Simulation summary

Q: What does HSE06 on r²SCAN geometries give for an In atom (bonded to 6 O; to 5 O without the defect; 2.55 Å from the defect) at interstitial H (charge -1; as a hydroxyl; nearest metals Ga at 2.4 Å, In at 2.5 Å, In at 2.6 Å, Ga at 2.6 Å and Ga at 2.8 Å) in amorphous indium gallium oxide with an atomic In:Ga ratio of 1:1 (remark: such values missed their lab check, which had only other elements; a learned potential made the glass; it may ionize in a larger cell; metals trap two of the electrons, and in HSE06 such forms are almost never as stable as charge +1; includes a lasting rearrangement of the glass)?
A: The ¹¹⁵In quadrupolar coupling constant C_Q is 175 MHz.

Task: estimate the r2SCAN meta-GGA result for a Zn atom (bonded to 4 O; 3.83 Å from the defect) at an O vacancy (charge 0; the missing O was bonded to 2 Ga and 2 Zn; nearest metals Ga at 1.5 Å, Zn at 1.5 Å, Ga at 1.9 Å, Zn at 2.9 Å and Ga at 3.5 Å) in amorphous gallium zinc oxide with an atomic Ga:Zn ratio of 1:2 (remark: such values missed their lab check; a learned potential made the glass).
Answer: electric quadrupole interaction constant C_Q(⁶⁷Zn) 16.6 MHz and electric field gradient asymmetry parameter 0.71

Q: What does r²SCAN molecular dynamics give for one impact of a neutral 50 eV Ar atom on fluorinated monoclinic HfO2(-111), with 18.3 F per nm² (incident at 75° from the normal, on a line that passes 1.62 Å from F 0.6 Å above the top and 1.93 Å from F 1.8 Å above the top, slab at 0 K, depths below the host's highest atom, negative above it) (remark: one trajectory, not a mean)?
A: The slab KE at t = 0.8 fs is 0.00 eV, the slab KE at t = 5 fs is 0.00 eV, the slab KE at t = 9.2 fs is 0.00 eV, the slab KE at t = 13.4 fs is 0.00 eV, the slab KE at t = 17.6 fs is 0.00 eV and the slab KE at t = 21.7 fs is 0.00 eV.

Task: estimate the rev-vdW-DF2//r²SCAN+rVV10 result for the reaction O-H* + SiH3(NiPr2) → O-SiH3* + HNiPr2 (first ligand exchange) on hydroxylated monoclinic ZrO2(-111), with 2.3 terminal OH, 2.3 bridging OH and 2.3 H2O per nm² (1.33 nm² cell) (remark: not checked against measurements; other bonds change too).
Answer: E_ads before reaction (negative = bound) -0.79 eV, energy of reaction between isolated reactants and isolated products -0.22 eV, energy of the adsorbed products relative to the separated reactants, before desorption -1.12 eV and desorption energy of the volatile product 0.90 eV

Q: What does PBEsol ΔSCF on HSE06 geometries give for an O atom (bonded to 4 Al at 1.82 to 2.04 Å; 4.3 Å from the defect's centre; 5.4 Å into the amorphous Al2O3 from the interface) at an O vacancy (charge +2; 3.7 Å into the amorphous Al2O3 from the interface) in a stack of amorphous Al2O3 film on amorphous SiO2 (remark: atoms' shifts narrowly missed their lab check; one small model of the interface; includes a wider rearrangement of the stack)?
A: The oxygen 1s binding energy minus its average over the interior of the amorphous Al2O3 lacking the defect is 1.18 eV, the O 1s initial-state shift with respect to the average binding energy in the interior of the amorphous Al2O3 without the defect is 1.27 eV and the total minus initial-state O 1s BE shift, both measured from the mean line inside the amorphous Al2O3 with the defect absent is -0.09 eV.

Task: estimate the HSE06 hybrid DFT result for interstitial O near the interface of Al2SiO5 on GaN(0001) (3.1 Å into the amorphous Al2SiO5 from interface 2, the N face, (000-1), of GaN against Al2SiO5, bonded to 1 Al + 1 O at charge +1, bonded to 1 Al + 1 Si at charge -2) (remark: one site in one model; this method missed its lab check; includes rebonding).
Answer: ε_vert(+1→0) − E_VBM(GaN) 2.42 eV, relaxation energy after the vertical transition from charge +1 to 0 2.14 eV and ΔQ between the relaxed geometries of charge states +1 and 0 7.8 amu^½ Å

Task: estimate the r2SCAN meta-GGA result for a Ga atom (neighbours O at 1.83, 1.92 and 1.96 Å; H at 1.51 Å; nearest metal Ga at 2.85 Å; 1.51 Å from the defect) at interstitial H (charge -1; as H on metal; nearest metals Ga at 1.5 Å, Ga at 2.4 Å, Ga at 3.1 Å, Ga at 3.2 Å and Ga at 3.3 Å) in amorphous Ga2O3 (remark: such values missed their lab check; a learned potential made the glass; usually not the lowest form at this charge; the sign means little, as η is near 1).
Answer: ⁷¹Ga quadrupolar coupling constant C_Q -38.7 MHz and electric field gradient asymmetry parameter 0.98

Q: What does r²SCAN+rVV10 give for (001)-oriented polar orthorhombic ZrO2 (space group Pca2_1) between short-circuited (110)-oriented tungsten electrodes (8 cation planes thick, bcc W strained to fit the film, abrupt single-domain model, polarization counted from cubic fluorite, with 1 O added for each outermost cation at its top interface, polarized toward the top interface, planes counted from the interface that the polarization points away from) (remark: not checked against measurements)?
A: The layer-resolved density of states at EF for cation layer 1 is 0.088 per eV per cation, the layer-resolved density of states at EF for cation layer 2 is 0.0059 per eV per cation, the layer-resolved density of states at EF for cation layer 3 is 0.00031 per eV per cation, the layer-resolved density of states at EF for cation layer 4 is 2.4e-05 per eV per cation, the layer-resolved density of states at EF for cation layer 5 is 2e-05 per eV per cation and the layer-resolved density of states at EF for cation layer 6 is 0.00020 per eV per cation.